| crystal | symmetry | system | functional | d$_{min}$(P–N), q = +2 [angstrom] | off-centre displacement of the P atom at charge +2 [angstrom] | d$_{min}$(P–N), q = 0 [angstrom] | off-centre displacement of the P atom at charge 0 [angstrom] |
|---|---|---|---|---|---|---|---|
| ordered Sc$_{0.125}$Al$_{0.875}$N | Cm | P-on-Sc substitution (PSc), alloy with an ordered atomic arrangement | DD-RSH-CAM | 1.68 | 0.05 | 1.75 | 0.05 |